DFT results

[RPBE//rev-vdW-DF2] an adlayer of atomic F on Si-terminated Mo3Si(110), 1.35 nm² cell (remark: not checked against measurements; the surface itself rearranges; at best metastable in rev-vdW-DF2; may be far too high, as forms that rebuild the surface were set aside): mean formation energy per adsorbate (20.0 per nm², against F2(g)) = -3.08 eV
[r²SCAN with HSE06 band edges] rutile magnesium fluoride, C_i (remark: a lower state may be missing; the host's gap may be too narrow): transition level above valence band (0/-1) = 7.09 eV, transition level below conduction band (0/-1) = 2.38 eV
[transition-state theory on rev-vdW-DF2//r²SCAN+rVV10] dehydrated surface of amorphous SiO2 bearing strained, exposed Si centers and 1.4 free OH groups per square nanometer, Si2H6 adsorbed, surface cell area 1.45 nm² (remark: not checked against measurements; a lower, reacted state exists; one patch of a glass that a learned potential made; the slab has a lower form): Arrhenius activation energy of molecular desorption (250 °C) = 0.36 eV, log10 of the rate constant of molecular desorption in s⁻¹ (150 °C) = 11.3, log10 of the rate constant of molecular desorption in s⁻¹ (250 °C) = 12.1, log10 of the rate constant of molecular desorption in s⁻¹ (350 °C) = 12.7, log10 of the rate constant of molecular desorption in s⁻¹ (450 °C) = 13.0
[LAK + Landauer transport] Σ9 (221)[1-10] symmetric tilt grain boundary in CsCl-type NiAl doped with interstitial carbon, solute coverage 4.06 atoms/nm² (remark: the same calculation in r2SCAN missed its lab check on pure metals' clean boundaries; a lower structure may exist; may not be converged): specific resistance added to the clean boundary's = 0.090 fΩ m², specific resistance = 1.27 fΩ m², mean electron reflection probability = 57.4 %, Landauer conductance per area = 0.4508 ×10¹⁵ S/m²
[scalar-relativistic r²SCAN] an isolated pair of neutral Si and Pb atoms, lowest electronic state found, classical scattering by the repulsive part of the potential, by centre-of-mass energy (remark: not checked against measurements): momentum-transfer cross section (at 100 eV) = 4.22 Å², momentum-transfer cross section (at 300 eV) = 2.61 Å², momentum-transfer cross section (at 1000 eV) = 1.39 Å², momentum-transfer cross section (at 3000 eV) = 0.698 Å²
[RPBE] clean TaC(100) surface with an adsorbed Ag_3 cluster, without surface reaction (remark: the same calculation in r2SCAN+rVV10 missed its lab check): energy of the heaped or upright form less the flat-lying form = 0.07 eV
[ωB97X-D3(BJ)] gaseous ZrCl2(OMe), name: dichloro(methoxo)zirconium: zero-point energy = 1.194 eV, highest harmonic wavenumber = 3132 cm-1
[HSE06 on r²SCAN geometries] Cu atom inserted into amorphous Ta3N5, total charge +2, EF halfway between the band edges, sample mean over cells with the metal at each cell's lowest-energy site (remark: not checked against measurements; a learned potential made the glass): solution energy (against a free Cu atom) = -3.47 eV